Computed values

At the ωB97X-D3(BJ) level, the gas-phase reaction Mo(MeCp)(CO)(NO) + SiH3NHSiH3 → MoH(N(SiH3)2)(MeCp)(CO)(NO) (second reactant: a molecular model of an imide bridge; surface modeled: silicon nitride) shows a Hirshfeld stockholder charge of the first reactant's molybdenum atom of 0.43 e, a second reactant's reacting H–N bond length of 1.01 angstrom and a BO_Mayer(H–N) of the reacting bond in reactant 2 of 0.91.